Calculated properties

We ran PET-OMAD-S (machine-learned potential) on MgSbS2Cl [C2/m] and found that its bulk modulus B_0 is 36 GPa.

When Ca2Pt3Cu [R-3m] is calculated with mBEEF, the DOS near E_F (about ±0.2 eV) is 0.522 states/eV per atom.

We ran rVV10 on Ca3In3S3I2Cl [Cm] and found that its hole conductivity effective mass (directional harmonic mean) is 0.511 m₀, its polycrystalline shear modulus in the Voigt-Reuss-Hill approximation is 11.53 GPa, its VRH Young's modulus is 29.61 GPa, its largest normal-mode wavenumber at the simulation cell's Brillouin-zone center is 243.9 cm-1, its mixing enthalpy with respect to R3m CaInSCl and R3m CaInSI is 2.818 meV per atom and its ν_H is 0.284.

When Tl2Al2SeTe3 [P3m1] is calculated with rVV10, the C44 is 8.04 GPa and the ν_H is 0.293.

Measurements on SnO2 (cassiterite, P42/mnm) find a static permittivity of 14 (natural mineral grains). We ran GGA-PBEsol on tin dioxide (SnO2) [P3_221] and found that its static dielectric constant κ is 8.2.

When BaSrCo3O5 [Amm2] is calculated with r2SCAN meta-GGA (remark: doubtful: it relaxed to a cell whose proportions differ from the given one's by over 8%), the DOS near E_F (about ±0.2 eV) is 0.340 states/eV per atom, the spin polarization near E_F is -50.01 % and the max. atomic spin moment m_s is 2.244 Bohr magnetons.

We ran r²SCAN+D3(BJ) on HfSSe [P3m1] and found that its mean atomic volume is 23.8 Å³/atom.

When MgCd3HgTe5 [R3m] is calculated with optB88-vdW (remark: doubtful: it includes the strain energy of another functional's geometry), the formation enthalpy is -0.44 eV/atom.